3-cation-layer free-standing (11-20) slab of hexagonal wurtzite GaN (P63mc), bare
functional: r2SCAN+rVV10
remark: not checked against measurements
mean bond length of N bound to 3 cations (at the surface): 1.89 Å
mean Bader charge of N bound to 3 cations (at the surface): -1.52 e

4-cation-layer free-standing (0001) slab of hexagonal wurtzite AlN (P63mc), bare, faces named by its polarization as cut
functional: r2SCAN+rVV10
remark: not checked against measurements; the film left that phase as it relaxed, and what it became depends on the search
mean bond length of N bound to 3 cations (at the polarization's positive face): 1.79 Å
mean Bader charge of N bound to 3 cations (at the polarization's positive face): -2.40 e